{"compound": "TiAuTl", "space_group": "F-43m", "method": "DFT-HSE06", "modulus of rigidity (Hill average) [GPa]": 37.22, "aggregate Young's modulus Y (VRH) [GPa]": 100.8, "elastic constant C11 [GPa]": 148.0, "elastic constant C12 [GPa]": 97.99, "elastic constant C44 [GPa]": 48.56, "ν_H": 0.354}
{"compound": "Nb5Ru6Ta", "space_group": "Immm", "method": "MACE-MPA-0 (machine-learned potential)", "modulus of rigidity (Hill average) [GPa]": 95.54, "aggregate Young's modulus Y (VRH) [GPa]": 252.6, "ν_H": 0.322, "polycrystalline longitudinal sound velocity [km/s]": 5.822, "v_t (polycrystal) [km/s]": 2.985, "Θ_D (elastic) [K]": 393.7}
{"compound": "RbAg3Te2", "space_group": "C2/m", "method": "HISS", "modulus of rigidity (Hill average) [GPa]": 5.93, "aggregate Young's modulus Y (VRH) [GPa]": 14.81, "ν_H": 0.248, "polycrystalline longitudinal sound velocity [km/s]": 1.911, "v_t (polycrystal) [km/s]": 1.106, "Θ_D (elastic) [K]": 108.8}
{"compound": "AgAu3Pd20", "space_group": "I4/mmm", "method": "PET-OMat-S (machine-learned potential)", "modulus of rigidity (Hill average) [GPa]": 37.46, "aggregate Young's modulus Y (VRH) [GPa]": 104.0, "maximum zone-centre phonon frequency ω_max of the modelled cell [cm^-1]": 205.3, "ΔE_mix vs. P4/mmm Pd5Au and P4/mmm Pd5Ag [meV per atom]": -2.454, "ν_H": 0.388, "polycrystalline longitudinal sound velocity [km/s]": 4.054}